DFT results

Within RPBE, a (0001) slab of beta-Si₃N₄ (film 5.8 angstroms in thickness) is found to have a VBM depth below vacuum of 6.0 eV.
A (110) slab of D03-ordered Fe₃Al (film 6.1 angstroms in thickness) was studied in PET-OMat-S (machine-learned potential), where its surface energy γ equals 2.1 J/m^2.
Within GFN1-xTB (tight binding), SnGe₂Si₃C₆ in P-62m, no. 189 is found to have a conduction-band effective mass of 0.61 mₑ.
A neutral Te interstitial in Hf2SSeTe2 in Cm (36-atom cell) was studied in PBE+D3(BJ), where its maximum displacement of a host atom from its unrelaxed position equals 1.351 Å.
Within DFT-PBE, a (11-20) slab of CdGePAs in R3m, no. 160 (film 8.1 angstroms in thickness) is found to have an electron affinity χ of 4.6 eV.
Within PET-OMat-S (machine-learned potential), MnNiSeTe in P3m1, no. 156 is found to have a B0 of 77 GPa.
A (100) slab of PdPtSi₂ in Pmn2₁, no. 31 (film 5.4 angstroms in thickness) was studied in MACE-MPA-0 (machine-learned potential), where its surface energy γ equals 1.4 J/m^2.
Within DFT (LDA), a phosphorus-for-tellurium substitution in Sb₃TeSe₂ in P-3m1, no. 164 (substituted fraction x = 1/8) is found to have a theoretical E_LUMO − E_HOMO of 0.000 eV.
Within HSE06@PBE, a (010) slab of m-HfO₂ (film 10.4 angstroms in thickness) is found to have an electron affinity χ of 1.6 eV. As measured, HfO2 (phase not stated) has an electron affinity of 2.5 eV.
The (001) surface of Ti2C in Fd-3m (4.3 Å film) was studied in DFT-PBEsol, where its electron affinity χ equals 3.8 eV.
Within DFT-PBE, wurtzite InN in P63mc is found to have a unit cell dimension a of 3.583 Å, a c of 5.790 Å, a density of 6.647 g/cc, an average distance from each atom to its closest neighbor of 2.184 Å and an average distance d_avg from In to the 4 nearest atoms of 2.187 Å. When it is measured, a = 3.545 Å (300 K) and the density is 6810 kg/m³ (wurtzite, 300 K).
BaMg₂N₂ in P2/m, no. 10 was studied in PET-OMAD-S (machine-learned potential), where its lowest optical phonon frequency at Γ (imaginary shown as negative) equals 91.28 cm-1.